Simulation summary

NaCaSb in F-43m / DD-r2SCANH with spin-orbit coupling / calculated electronic band gap 2.52 eV
CaZn₂N₂ in I4/mmm, No. 139 / r2SCAN meta-GGA / magnetization M 0.00 Bohr magnetons per atom
NaCd₂InTe₄ in I4̄, No. 82 / HSE06 hybrid DFT / calculated electronic band gap 1.60 eV
Co3Se4O10Cl2 in C2/m / r2SCAN+U / E_f -1.03 eV per atom
K₄Co₃F₁₂ in C2/m, No. 12 / r2SCAN+U (remark: the magnetic order is undecided) / magnetization M 0.26 Bohr magnetons per atom
CuSb₂As₂I in P1̄, No. 2 / r2SCAN meta-GGA / volume 30.0 Å3/atom
Ba₂GeTe₂Se₂ in P2₁/m, No. 11 / r2SCAN+rVV10 / density 5.34 g cm⁻³ / signed distance to the hull of all other phases (positive above) -10 meV/atom / energy of cohesion 4.16 eV per atom
ScHfMoReC₄ in P3m1, No. 156 / r2SCAN meta-GGA / magnetization M 0.00 Bohr magnetons per atom